DFT results

r²SCAN0 gives Sr2HfO4 (P42/ncm) a calculated band gap of 6.6 eV.

r2SCAN gives HfSi$_{2}$O$_{6}$ (C2/c, #15) a calculated band gap of 6.2 eV.